Calculated properties

When a (111̄)-oriented surface of Au₈GaK₄ (C2/m) is calculated with r2SCAN meta-GGA, the specific surface energy is 0.50 J/m².
When AlNZr₃ (Cmcm) is calculated with DFT (PBEsol), the magnetic moment is 0.00 μB/atom.